[DFT (PBEsol)] Ag4 Sb1 Se4 (space group C2/m), (110) facet, 11.0 Å thick film: surface energy per unit area = 0.20 J m-2
[DFT-LDA] As1 Co1 Te1 (space group P213), (001) facet, 11.8 Å thick film (remark: doubtful: it includes the strain energy of another functional's geometry): surface energy per unit area = 1.07 J m-2
[EAM (force field)] Ni3 Pd2 (space group R-3m), (10-11) facet, 4.5 Å thick film: surface energy per unit area = 1.75 J m-2
[HSE06 hybrid DFT] Ba1 S4 Ti1 (space group C2/c), (001) facet, 11.1 Å thick film: surface energy per unit area = 0.24 J m-2
[DFT (PBEsol)] Al1 Ni3 U2 (space group P63/mmc), (10-10) facet, 13.4 Å thick film: surface energy per unit area = 2.13 J m-2
[r2SCAN meta-GGA] Hf2Ni2Zn3 (space group C2/m), (001) surface, 11.6 Å film: surface energy per unit area = 1.70 J m-2
[r2SCAN+SOC] Hf1 S6 Zr3 (space group C2/m), (010) facet, 21.3 Å thick film (remark: doubtful: it includes the strain energy of another functional's geometry): surface energy per unit area = 0.73 J m-2
[MACE-MPA-0 (machine-learned potential)] O4 Sb1 Sc1 (space group P21/c), (001) facet, 5.3 Å thick film: surface energy per unit area = 1.17 J m-2
[vdW-DF] Au5 Cu4 Ge1 (space group P4/mmm), (101) facet, 12.2 Å thick film (remark: doubtful: it includes the strain energy of another functional's geometry): surface energy per unit area = 1.13 J m-2
[PBEsol+U] Cu1 F6 Zr1 (space group C2/m), (001) facet, 12.4 Å thick film (remark: doubtful: it includes the strain energy of another functional's geometry): surface energy per unit area = 0.28 J m-2
[EAM (force field)] Co6 Ta1 Ti5 (space group Cmmm), (010) facet, 18.8 Å thick film: surface energy per unit area = 1.62 J m-2
[DFT (PBEsol)] Ag1 Pt8 (space group I4/mmm), (100) facet, 20.2 Å thick film: surface energy per unit area = 2.06 J m-2
[optB88-vdW] Ca6 Ge1 Pd2 (space group P-62m), (10-10) facet, 20.1 Å thick film (remark: doubtful: it includes the strain energy of another functional's geometry): surface energy per unit area = 0.64 J m-2
[DFT-LDA] Ga1 In3 P2 Sb2 (space group R3m), (11-20) facet, 8.6 Å thick film (remark: doubtful: it includes the strain energy of another functional's geometry): surface energy per unit area = 0.59 J m-2
[DFT-LDA] NiTi (space group P21/m), (001) surface, 9.3 Å film (remark: doubtful: it includes the strain energy of another functional's geometry): surface energy per unit area = 2.02 J m-2
[DFT-LDA] BaSO4 (space group Pnma), (001) surface, 7.1 Å film (remark: doubtful: it includes the strain energy of another functional's geometry): surface energy per unit area = 0.56 J m-2
[DFT (PBEsol)] Co2GaAl (space group Fm-3m), (110) surface, 6.0 Å film: surface energy per unit area = 2.13 J m-2
[DFT (PBEsol)] Ru4NiSi5 (space group C2/m), (100) surface, 5.9 Å film: surface energy per unit area = 1.92 J m-2
[DFT (PBEsol)] orthorhombic YFeO3, (001) facet, 5.1 Å thick film: surface energy per unit area = 1.17 J m-2
[r2SCAN meta-GGA] Gd1 Te2 (space group P4/nmm), (100) facet, 11.0 Å thick film (remark: doubtful: it includes the strain energy of another functional's geometry): surface energy per unit area = 0.49 J m-2
[r2SCAN meta-GGA] Fe3 Ni1 Pt2 (space group P4/mmm), (110) facet, 3.7 Å thick film: surface energy per unit area = 2.24 J m-2
[HSE06 hybrid DFT] Cd3 Se3 Te1 Zn1 (space group Cm), (010) facet, 4.3 Å thick film: surface energy per unit area = 0.20 J m-2
[vdW-DF-C09] Cr1 Ir2 Pd1 (space group R-3m), (11-20) facet, 13.4 Å thick film (remark: doubtful: it includes the strain energy of another functional's geometry): surface energy per unit area = 3.30 J m-2
[HSE06 hybrid DFT] Au1 Pt5 V4 (space group P4/mmm), (110) facet, 7.6 Å thick film (remark: doubtful: it includes the strain energy of another functional's geometry): surface energy per unit area = 2.54 J m-2